Computed values

Compound  Space group  Method  Valence spin splitting [meV]  Valence spin splitting coefficient α [eV Å]  Conduction spin splitting [meV]  Conduction spin splitting coefficient α [eV Å]
Cs4H8NaRb3  #166  r²SCAN with spin–orbit coupling  0.00  0.00  0.00  0.00